Simulation summary

Q: What does r2SCAN+U+rVV10 give for TlMoH2Cl8 (P-1)?
A: The hole eff. mass (3° from c) is 1.9 m0, the hole effective mass at 22 degrees from the crystallographic a direction is 2.6 m0 and the hole effective mass mh* at 21° from the b* axis is 7.5 m0.

Task: estimate the r2SCAN result for Zr2FePtSb2 (I-42d).
Answer: in-plane (ab) hole effective mass 1.2 m0 and hole effective mass along the c axis 6.5 m0

Task: estimate the r2SCAN+rVV10 result for C9H27Ge4 (R-3).
Answer: in-plane (ab) hole effective mass 28 m0 and hole effective mass along the c axis 16 m0

Task: estimate the r2SCAN+rVV10 result for C4H2O4Pb (P21/c).
Answer: effective mass of holes at 3° to the bc-plane normal 3.5 m0, hole eff. mass (3° from c) 5.8 m0 and mh* along b 10 m0

Q: What does r2SCAN give for CaMgCdF6 (P42nm)?
A: The in-plane (ab) hole effective mass is 2.0 m0 and the hole effective mass along the c axis is 48 m0.

Q: What does r2SCAN give for BaHgO2 (R-3m)?
A: The in-plane (ab) hole effective mass is 2.5 m0 and the hole effective mass along the c axis is 1.1 m0.

Task: estimate the r2SCAN+rVV10 result for CsRbAuP (P2_1/m).
Answer: hole eff. mass (19° from c) 1.1 m0, mh* along b 1.3 m0 and effective mass of holes at 19° to the bc-plane normal 4.0 m0

Q: What does r2SCAN give for CaPbTeO6 (P312)?
A: The in-plane (ab) hole effective mass is 7.7 m0 and the hole effective mass along the c axis is 4.7 m0.

Q: What does r2SCAN give for AgAs3S5 (C2/m)?
A: The hole effective mass at 2 degrees from the crystallographic a direction is 0.42 m0, the mh* along b is 0.57 m0 and the effective hole mass along a direction tilted 2° from the normal to the a–b plane is 1.4 m0.

Task: estimate the r2SCAN+rVV10 result for C8H18N2NiS2 (Pc).
Answer: effective mass of holes at 12° to the bc-plane normal 15 m0

Q: What does r2SCAN+rVV10 give for C12H19N5O2 (P-1)?
A: The hole effective mass at 15° from [10−1] is 6.1 m0, the hole effective mass at 3° from [101] is 11 m0 and the hole effective mass mh* at 3° from the b* axis is 34 m0.

Task: estimate the r2SCAN+rVV10 result for C24H16FeN10Se2 (P-1).
Answer: hole effective mass at 3° from [011] 3.0 m0, effective mass of holes at 7° to the bc-plane normal 19 m0 and hole effective mass at 10° from [01−1] 40 m0

Task: estimate the r2SCAN+rVV10 result for NdO(NO3) (Pcca).
Answer: m*h,a 2.1 m0, hole effective mass along the c axis 3.3 m0 and mh* along b 11 m0

Task: estimate the r2SCAN+U+rVV10 result for Rb3TiBr6 (P2_1/c).
Answer: mh* along b 11 m0

Q: What does r2SCAN give for Ga3AlN4 (Pm)?
A: The mh* along b is 1.1 m0, the hole effective mass along the c axis is 1.8 m0 and the m*h,a is 2.2 m0.

Task: estimate the r2SCAN+U result for LiCrV2O7 (C2).
Answer: hole eff. mass (19° from c) 2.5 m0, mh* along b 4.8 m0 and effective mass of holes at 19° to the bc-plane normal 5.0 m0

Q: What does r2SCAN give for defect chalcopyrite CdAl2S4 (I-4)?
A: The in-plane (ab) hole effective mass is 2.9 m0 and the hole effective mass along the c axis is 3.0 m0.

Q: What does r2SCAN+rVV10 give for Sr3Ca3TiS8 (R-3m)?
A: The in-plane (ab) hole effective mass is 1.4 m0 and the hole effective mass along the c axis is 1.4 m0.

Task: estimate the r2SCAN result for Na3Np2MoN6 (C2/m).
Answer: mh* along b 0.27 m0 and m*h,a 0.31 m0

Task: estimate the r2SCAN+rVV10 result for C9H5BrO2 (P2_1).
Answer: mh* along b 8.0 m0

Task: estimate the r2SCAN+rVV10 result for Ba3Sr2CaS6 (C2/m).
Answer: hole effective mass at 15 degrees from the crystallographic a direction 1.0 m0 and hole effective mass perpendicular to that direction 1.0 m0

Task: estimate the r2SCAN+U result for TlFe(AsO4)2 (I-4m2).
Answer: in-plane (ab) hole effective mass 1.5 m0 and hole effective mass along the c axis 8.0 m0

Q: What does r2SCAN give for CaBi3O(PO4)3 (P21/m)?
A: The mh* along b is 0.85 m0 and the m*h,a is 9.6 m0.

Q: What does r2SCAN+rVV10 give for BaAgScSe3 (P2_1/m)?
A: The mh* along b is 0.28 m0, the hole effective mass at 19° from [101] is 1.1 m0 and the hole effective mass at 11° from [10−1] is 1.9 m0.